Formula & Space group & Method & Shear modulus G [GPa] & E-modulus [GPa] \\
\hline
monoclinic Mg$_2$Si$_2$AsP$_3$ & C2, #5 & r²SCAN & 36 & 94 \\
manganese(II) metasilicate clinopyroxene & - & r²SCAN+U & 48 & 121 \\